DFT results

Q: What does r2SCAN give for AuCsSiP2 (Cmme)?
A: The density is 5.14 g/cm³, the energy above competing phases is -48 meV/atom and the cohesive energy is 3.63 eV/atom.

Task: estimate the r2SCAN result for AlTc2Ti (Fm-3m).
Answer: density 7.83 g/cm³, energy above competing phases 113 meV/atom, cohesive energy 5.61 eV/atom and states at Fermi level 1.19 per eV per atom

Task: estimate the r2SCAN result for Ca4CdSi7 (P-6m2).
Answer: density 3.05 g/cm³, energy above competing phases 58 meV/atom, cohesive energy 3.88 eV/atom and states at Fermi level 0.38 per eV per atom

Q: What does r²SCAN+rVV10 give for ZrHfAsTe (R3m)?
A: The density is 8.92 g/cm³, the energy above competing phases is 105 meV/atom, the cohesive energy is 5.58 eV/atom and the states at Fermi level is 0.60 per eV per atom.

Task: estimate the r2SCAN result for Nb2TaCs3O6F6 (Pc).
Answer: density 5.31 g/cm³, energy above competing phases 11 meV/atom and cohesive energy 5.67 eV/atom

Q: What does r²SCAN+rVV10 give for GaAs5 (Pbam)?
A: The density is 5.16 g/cm³, the energy above competing phases is 93 meV/atom and the cohesive energy is 3.11 eV/atom.

Q: What does r²SCAN+U give for PdMnO4 (P2/c)?
A: The density is 6.38 g/cm³ and the energy above competing phases is 32 meV/atom.

Task: estimate the HSE06 result for Au3Zn2CuSi2Te8 (P2).
Answer: density 4.88 g/cm³ and energy above competing phases 61 meV/atom